We ran PBEsol on the (100) face of tungsten molybdenum carbide (WMoC) [Pca2<sub>1</sub>] (d<sub>slab</sub> = 12.1 Å) and found that its work function is 4.31 eV.

We ran r2SCAN on rhodium platinum germanide (RhPtGe) [F-43m] and found that its lattice constant a is 5.753 Å.

We ran r2SCAN+D3(BJ)-ATM on the (100) surface of β-ZrSi [Cmcm] (7.5 Å film) and found that its surface energy is 2.63 J/m2.

We ran BEEF-vdW on Mn at the Cu position in Ru<sub>3</sub>CuAl<sub>6</sub> intermetallic [C2] (1 in every 4 substituted) and found that its density of states within about 0.4 eV of the Fermi level is 0.363 states/eV per atom.

We ran LDA on the (100) face of MoRuAl<sub>4</sub> intermetallic [Cmmm] (d<sub>slab</sub> = 6.8 Å) and found that its work function is 4.62 eV.

We ran PET-OMAD-S (machine-learned potential) on the (10-10) face of Cu<sub>5</sub>Al intermetallic [P-62m] (d<sub>slab</sub> = 15.3 Å) and found that its surface energy is 1.86 J/m2.

When Zr2FePtAs2 [I-42d] is calculated with MACE-MPA-0 (machine-learned potential), the shear modulus (Hill average) is 46.86 GPa, the Young's modulus (Hill average) is 127.5 GPa, the elastic constant C11 is 209.3 GPa, the elastic constant C12 is 124.5 GPa, the elastic constant C13 is 123.3 GPa and the elastic constant C33 is 216.3 GPa.

When neutral interstitial Ru in calcium ruthenium boride (CaRuB) [P4/nmm] (24-atom simulation cell) is calculated with HSEsol, the density of states within about 0.4 eV of the Fermi level is 0.411 states/eV per atom.